1. Fe6SiSnGe in P-6: PBEsol mass density 8.106 g/cm^3, mean NN distance 2.381 Å, lattice constant a 6.549 Å, lattice constant c 3.058 Å, mean separation ⟨d⟩ between germanium and its 9 closest neighbors 2.452 Å, mean separation ⟨d⟩ between tin and its 9 closest neighbors 2.617 Å
2. Ti4Cu3 in P6/mmm: r²SCAN mass density 6.290 g/cm^3, mean NN distance 2.519 Å, lattice constant a 4.886 Å, lattice constant c 4.878 Å, mean separation ⟨d⟩ between titanium and its 14 closest neighbors 2.870 Å
3. Ta5Tl3 in Cmmm: PBEsol mass density 16.57 g/cm^3, mean NN distance 2.901 Å, lattice constant a 8.973 Å, b lattice parameter 9.040 Å, lattice constant c 3.751 Å, mean separation ⟨d⟩ between tantalum and its 12 closest neighbors 3.009 Å
4. Sr3PbCu2O6 in C2: r²SCAN mass density 6.564 g/cm^3, mean NN distance 2.141 Å, lattice constant a 5.271 Å, b lattice parameter 12.69 Å, lattice constant c 5.271 Å, lattice parameter β (conventional cell) 96.06 degrees
5. ZnAl2Se4 in Fd-3m: PBEsol mass density 4.917 g/cm^3, mean NN distance 2.476 Å, lattice constant a 10.55 Å, mean separation ⟨d⟩ between aluminum and its 6 closest neighbors 2.549 Å; vs measured: density = 4.84 g/cm³ (spinel, high-pressure phase, made at 4.5 GPa and 400 C, X-ray density), a = 10.61 Å (spinel, metastable high-pressure phase)
6. Tl4Cr2F2I3Cl3 in C2: r²SCAN mass density 5.978 g/cm^3, mean NN distance 2.671 Å, lattice constant a 6.813 Å, b lattice parameter 18.18 Å, lattice constant c 6.802 Å, lattice parameter β (conventional cell) 107.5 degrees
7. Li5Y3 in Amm2: PBEsol mass density 2.582 g/cm^3, mean NN distance 3.092 Å, lattice constant a 5.154 Å, b lattice parameter 7.166 Å, lattice constant c 10.50 Å, mean separation ⟨d⟩ between lithium and its 12 closest neighbors 3.298 Å
8. AgAu3Hg4Se3S in P1: PBEsol mass density 9.754 g/cm^3, mean NN distance 2.439 Å, lattice constant a 6.246 Å, b lattice parameter 7.041 Å, lattice constant c 7.385 Å, mean separation ⟨d⟩ between sulfur and its 3 closest neighbors 2.380 Å
9. WSeS in Cm: r²SCAN+D3(BJ) mass density 8.433 g/cm^3, mean NN distance 2.444 Å, lattice constant a 5.600 Å, b lattice parameter 9.694 Å, lattice constant c 6.658 Å, lattice parameter β (conventional cell) 105.5 degrees
10. CsKZn2SbP in C2/m: r²SCAN mass density 4.205 g/cm^3, mean NN distance 2.818 Å, lattice constant a 23.57 Å, b lattice parameter 4.302 Å, lattice constant c 7.478 Å, lattice parameter β (conventional cell) 108.4 degrees
11. Mg4Cd4S4TeSe3 in I4/mmm: r²SCAN mass density 5.056 g/cm^3, mean NN distance 2.748 Å, lattice constant a 7.852 Å, lattice constant c 11.08 Å, mean separation ⟨d⟩ between selenium and its 6 closest neighbors 2.755 Å, mean separation ⟨d⟩ between tellurium and its 6 closest neighbors 2.832 Å
12. A15 Nb3Ge in Pm-3n: PBEsol (remark: doubtful) mass density 8.772 g/cm^3; vs measured: density = 8.47 g/cm³ (β-W type, X-ray density)
13. Al4In3GaN8 in Cm: r²SCAN mass density 5.304 g/cm^3, mean NN distance 1.936 Å, lattice constant a 22.12 Å, b lattice parameter 3.270 Å, lattice constant c 5.679 Å, lattice parameter β (conventional cell) 104.9 degrees
14. BaTeSeS in Pmm2: r²SCAN mass density 5.160 g/cm^3, mean NN distance 2.878 Å, mean separation ⟨d⟩ between selenium and its 2 closest neighbors 2.749 Å, mean separation ⟨d⟩ between sulfur and its 2 closest neighbors 2.700 Å
15. ordered V3Te1.5Se0.5 in Amm2: r²SCAN+D3(BJ) mass density 6.923 g/cm^3, mean NN distance 2.628 Å, lattice constant a 4.572 Å, b lattice parameter 4.571 Å, lattice constant c 17.61 Å, mean separation ⟨d⟩ between tellurium and its 5 closest neighbors 2.763 Å
16. Sr4CdCuP2As2 in Cm: r²SCAN mass density 4.492 g/cm^3, mean NN distance 2.723 Å, lattice constant a 16.81 Å, b lattice parameter 4.240 Å, lattice constant c 7.685 Å, lattice parameter β (conventional cell) 94.85 degrees